r2SCAN-D4//ωB97X-D3(BJ) predicts that the loss of NH$_{2}$ from Te(NH$_{2}$)$_{2}$ to give Te(NH$_{2}$) in the gas phase (remark: not checked against measurements) has a bond dissociation energy (BDE) at 0 K of 2.13 eV.
r2SCAN ΔSCF on HSE06 geometries gives a Si atom (bonded to 4 Si at 2.36 to 2.51 Å; 4.2 Å from the defect's centre; 8.1 Å into the Si from the interface) at interstitial H (charge -1; 8.1 Å into the Si from the interface) in a stack of Si$_{3}$N$_{4}$ on (001)-oriented Si (remark: atoms' shifts narrowly missed their lab check; one small model of the interface; the frozen core made Si's shifts 12% too large in test molecules) a Si 2p binding energy shift with respect to the same atom without the defect of -0.69 eV.
B2GP-PLYP-D3(BJ)//ωB97X-D3(BJ) gives the gas-phase dissociative ionization e⁻ + ZrCl(NH2)2 → ZrCl(NH2)⁺ + NH2 + 2 e⁻ (remark: not checked against measurements) a thermochemical threshold E$_{th}$(0 K) of 11.13 eV.
PBE0-D3(BJ)/SMD//B3LYP-D4 gives the aqueous cleavage of the Si-Ge bond of Si(GeH3)3-GeH3 (a cluster model of SiGe) by water (3 further explicit waters, in pure water, direct path with no adduct) (remark: this method missed its lab check) a free energy of the pre-reaction complex with respect to the isolated reactants at 25 °C of 19.0 kJ mol⁻¹, a ΔG(INT) relative to isolated reactants (bond cleaved, new group on central atom, T = 25 °C) of 111.0 kJ mol⁻¹, a G(TS2, 2 H transfers) − G(separated reactants) at 25 °C of 108.7 kJ mol⁻¹ and a ΔG of the product complex vs. separated reactants (25 °C) of 2.3 kJ mol⁻¹.
PBEsol on HSE06 geometries gives a Si–N defect pair (Si$_{Hf}$–N$_{i}$) in monoclinic HfO$_{2}$ (charge 0, spin 1/2, about C1 symmetry, nucleus: Hf with 7 O at 2.00 to 2.19 Å, 3.07 Å from the atom with the most spin) (remark: this charge is never the stable one; the isotropic part lacks core polarization) a ¹⁷⁷Hf Fermi contact hyperfine interaction of 19.2 MHz and an axial part (A∥ − A$_{iso}$)/2 of the ¹⁷⁷Hf hyperfine tensor of 2.81 MHz.
LAK on r2SCAN geometries predicts that a Zn atom (bonded to 4 O; 2.44 Å from the defect) at interstitial H (charge +1; as a hydroxyl; nearest metals Ga at 2.3 Å, Zn at 2.4 Å, Ga at 3.3 Å, Zn at 3.3 Å and Zn at 3.4 Å) in amorphous mixed oxide of indium, gallium and zinc in the atomic proportions 1:3:2 (remark: such values missed their lab check; a learned potential made the glass) has a C_Q (e²qQ/h) of ⁶⁷Zn of 27.2 MHz.
r2SCAN+rVV10 on rev-vdW-DF2 geometries gives an ordered monolayer of the silanetriol C11H24O3Si (O-H* + R-Si(OH)3 → O-Si(OH)2R* + H2O, R = undec-10-enyl) on α-cristobalite SiO$_{2}$(101) surface with 4.9 single silanol groups per nm² (remark: not checked against measurements; the silanes aren't cross-linked; a small difference, which magnifies errors) a reaction energy ΔE$_{r}$ per molecule inserted into the monolayer (from 2.45 to 4.90 molecules/nm², negative if downhill) of -1.4 eV.
LDA gives t-HfO$_{2}$:Nd (P42/nmc) with 6.25% Nd on the cation sublattice and 1.56% charge-compensating V_O on the O sublattice (0% biaxial strain relative to the polar phase's (111) plane, lowest-energy orientation for this phase, one Hf$_{30}$Nd$_{2}$O$_{63}$ SQS cell) (remark: not checked against measurements; the tetragonal cell is distorted, and is tetragonal only on average; 4f levels left out) a computed E$_{gap}$ (counting any defect levels) of 4.3 eV.
ωB97M-V//ωB97X-D3(BJ) predicts that the gas-phase dissociation AlCl3(NHMe2) → AlCl3 + HNMe2 (remark: not checked against measurements) has a bond dissociation energy (BDE) at 0 K of 1.86 eV.
scalar-relativistic LDA gives a two-atom system of uncharged Lu and Pt in free space (lowest electronic state found, head-on collision, vs. center-of-mass energy) (remark: not checked against measurements; lacks spin-orbit coupling, which matters here) a closest-approach distance at 1 eV of 1.719 angstrom, a closest-approach distance at 3 eV of 1.679 angstrom, a closest-approach distance at 10 eV of 1.577 angstrom, a closest-approach distance at 30 eV of 1.420 angstrom and a closest-approach distance at 100 eV of 1.197 angstrom.
PBE0-D3(BJ) on r2SCAN+rVV10 geometries gives the reaction Ti-O + H2 → Ti-H + H-O of one molecule with one Ti-O bond in amorphous TiO$_{2}$ network (for one 1.87 Å Ti–O bond chosen for its low-energy transition state, attacked Ti coordinated by 5 O, leaving O by 3 Ti, Ti–O–Ti angles 101° and 124° to that bond) (remark: the same calculation in r2SCAN+rVV10 missed its lab check on reaction energies; a learned potential made the glass; other bonds change too; the search is unsure in glasses with a metal; reducing the cations instead may be far more favourable; the attacked bond doesn't fully break) an overall reaction energy from the free gas molecule and guest-free glass to the product (negative if downhill) of 0.63 eV.
r2SCAN predicts that an O atom (bonded to 3 In; 3.87 Å from the defect) at interstitial H (charge -1; as a hydroxyl; nearest metals Ga at 2.4 Å, In at 2.6 Å, In at 2.7 Å, Ga at 2.8 Å and Ga at 2.9 Å) in amorphous In-Ga-O with In:Ga = 1:1 (remark: not checked against measurements; a learned potential made the glass; the structure isn't a minimum in HSE06; metals trap two of the electrons, and in HSE06 such forms are almost never as stable as charge +1; includes a lasting rearrangement of the glass; without the cell's charged background, about 0.2 eV higher per unit of positive charge; with the core hole its sign may differ) has an O 1s binding energy shift without final-state effects, relative to the O average in the defect-free film of -0.42 eV and an O 1s BE shift (initial state only, same atom, defective minus pristine) of 0.26 eV.